TiWO4 in Pmma, No. 51; optB86b-vdW+U; mean density of states in a window of roughly ±0.4 eV centred on EF 0.314 states/eV per atom
Bi2SbAs3 in Cm; GGA-PBE; mean density of states in a window of roughly ±0.4 eV centred on EF 0.202 states/eV per atom; E_mix (ref. SbAs and BiAs, both C2/m) 1.388 meV per atom
Sn4Ge2PbSi in Pm; LDA; mean density of states in a window of roughly ±0.4 eV centred on EF 0.226 states/eV per atom
Al2Ni in P-3m1, No. 164; LDA+SOC; mean density of states in a window of roughly ±0.4 eV centred on EF 0.446 states/eV per atom
SnCu4N4 in P-43m, No. 215, carbon substituting for nitrogen, 25% C; rSCAN; mean density of states in a window of roughly ±0.4 eV centred on EF 0.604 states/eV per atom
Ni3Pd2PtSi3 in Amm2, No. 38, neutral palladium-site vacancy, 36-atom cell; r²SCAN; mean density of states in a window of roughly ±0.4 eV centred on EF 0.247 states/eV per atom
NbSSe in P-6m2, No. 187; r²SCAN (remark: doubtful); mean density of states in a window of roughly ±0.4 eV centred on EF 0.671 states/eV per atom
La2Zn17 in R-3m, Zr substituting for La, 1 in 4; r²SCAN; mean density of states in a window of roughly ±0.4 eV centred on EF 0.233 states/eV per atom
SnHfSe4 in I4_1/a, No. 88; LDA (remark: doubtful); mean density of states in a window of roughly ±0.4 eV centred on EF 0.232 states/eV per atom
Ru, substitutional gold dopant, 4.17% Au; GGA-PBEsol; mean density of states in a window of roughly ±0.4 eV centred on EF 0.852 states/eV per atom
ordered Si0.5Ge0.3Sn0.2 in R3m, No. 160, antimony substituting for tin (next to 4 Si), 16.7% Sb; GGA-PBEsol; mean density of states in a window of roughly ±0.4 eV centred on EF 0.201 states/eV per atom
HfVH4 in R-3m; LDA (remark: doubtful); mean density of states in a window of roughly ±0.4 eV centred on EF 0.512 states/eV per atom; maximum atom-resolved spin moment 0.276 μB